Mo2S3Te [No. 156], antimony replacing tellurium, 1 in 4
functional: PBE0
remark: doubtful
net spin moment of the cell: 0.499 μB
largest spin moment on one atom: 0.060 μB

gold copper indium oxide AuCuIn2O4 [No. 12], (010)-oriented surface, 5.0 Å film
functional: GGA-PBEsol
surface energy: 0.99 J/m2